Si0.5Ge0.5(100)-(2×1), with one H on each dimer atom, after replacing 4.9 H per nm² by Br, cell area 1.23 nm² / r2SCAN+rVV10 (remark: one random arrangement of the alloy) / mean Bader charge before modification of surface Ge bonded to 1 Br of the added atoms: 0.19 e / post-modification mean Bader charge of surface Ge bound to 1 added Br: 0.30 e / mean length of the intact back bonds to Ge, Si before the modification (surface Ge bonded to 1 Br of the added atoms): 2.439 Å / mean length of the intact back bonds to Ge, Si after the modification (surface Ge bonded to 1 Br of the added atoms): 2.451 Å